DFT results

## Ag8Ga7AlSe8S8 (P1), (11-1) surface
r²SCAN results
surface energy: 0.4 J/m2

## F7 In1 Sr2(130) surface (#14)
r²SCAN results
surface energy: 0.5 J/m2

## Na2 O3 Re1 (#12)
r²SCAN results
density: 6.82 g/cm³
energy above competing phases: 150 meV/atom
cohesive energy: 4.73 eV/atom

## Cs1 Dy1 Hg1 Te3 (#63)
r2SCAN+rVV10 results
volume: 36 Å³/atom

## MgCdSn2Sb4 (I-4)
HSE results
calculated least direct gap: 0.65 eV
calculated band gap with spin-orbit coupling: 0.42 eV

## B4 Fe2 V1(112) surface (#71)
r²SCAN results
remark: on (112), O next to V, H to B, Fe and V
barrier to splitting adsorbed H2O in r2SCAN: 1.00 eV
barrier to splitting gaseous H2O in r2SCAN: 0.30 eV
transition-state energy for splitting H2O in r2SCAN: 0.305 eV

## Co1 Ge1 Hf1 (#62), double counting: fixed, kelvin: 600
r2SCAN+DMFT at 600 K with a fixed double counting, paramagnetic results
paramagnet's gap by DMFT: 0.0 eV
mass enhancement by DMFT: 1.35
paramagnet's largest lasting local moment along one axis by DMFT: 0.25 μB

## La4 Pt3 Te1(10-16) surface (#194)
r2SCAN+rVV10 results
remark: perhaps lowered by a distortion
surface energy: 1.0 J/m2

## Ge3 Se2 Te1(001) surface (#36)
r2SCAN+rVV10 results
surface energy: 0.1 J/m2

## Bi25 O40 V1 (#5)
r²SCAN results
volume: 17 Å³/atom

## Cs1 F4 I1 O1 (#62)
r²SCAN results
shear modulus: 6 GPa
Young's modulus: 16 GPa

## NaCu2O2 (Pnma)
r²SCAN results
shear modulus: 36 GPa
Young's modulus: 93 GPa

## Ge2 Se5 Tl2 (#15)
r2SCAN+rVV10, without spin-orbit coupling, averaged at 300 K, over all directions results
mean hole mass: 1.33 mₑ

## D022 VPd3 (I4/mmm)
r²SCAN results
density: 10.60 g/cm³
energy above competing phases: -9 meV/atom
cohesive energy: 4.52 eV/atom
states at Fermi level: 0.72 per eV per atom

## Ba3 Mg1 O1(310) surface (#221)
r2SCAN+rVV10 results
work function: 2.4 eV

## Ag1 Lu12 O48 Y11 (#8)
HSEsol results
energy of formation: -3.0 eV/atom

## Ni7 Pd1 (#225)
r²SCAN results
net moment: 0.7 μB/atom

## Fe2 Ge2 La2 N1 (#12)
r²SCAN results
surface energy of the lowest termination of the easiest face: 0.84 J/m²
work function of the lowest termination of the easiest face: 2.82 eV

## FeB-type ThSi(102) surface
r²SCAN results
surface energy: 1.3 J/m2

## cuspidine-type Gd4Ga2O9
r²SCAN results
volume: 14 Å³/atom

## chromatite (CaCrO4)
r2SCAN+rVV10 results
energy of formation: -2.6 eV/atom
measured: formation enthalpy -1379 kJ/mol (298.15 K)

## Ti4SiN2 (P63/mmc), (0001) surface
r²SCAN results
surface energy: 2.1 J/m2

## Cd5Se4S (P3m1)
r²SCAN results
calculated band gap: 1.1 eV

## LiRu3Al4 (Pmmm)
DFT-LDA results
bulk modulus: 176 GPa

## Cl1 I1 (#14)
r2SCAN+rVV10 results
energy of formation: -0.2 eV/atom
measured: formation enthalpy -8.44 kcal/mol (α, 298 K)

## Ir2 Ru1 Si2 (#164)
r²SCAN results
volume: 14 Å³/atom

## Hf4SiC2 (Cmcm)
r²SCAN results
energy of formation: -0.9 eV/atom

## C3 N1 Ti8 (#186), neutral vacant N site
r²SCAN results
change of the net moment by a vacancy: 0.00 μB

## Sc4ZrN5 (Immm)
DFT-LDA results
energy of formation: -2.3 eV/atom

## Zr4N (Cmce)
r²SCAN results
energy of formation: -0.8 eV/atom

## ScZr2N3 (P-3m1), (01-12) surface
the study of adsorption in HSE06+D4 (starting from r2SCAN's structures) results
adsorption energy of H by HSE06+D4: -0.25 eV
adsorption energy of Cl by HSE06+D4: -2.48 eV
adsorption energy of H less that of Cl by HSE06+D4: 2.24 eV

## K2 O8 Rb1 Tb1 V2 (#164)
a search for hops corrected in HSE06 (with a learned potential, which alone relaxed some or all structures) results
migration barrier for interstitial Cu along the easiest path, by HSE06: 0.698 eV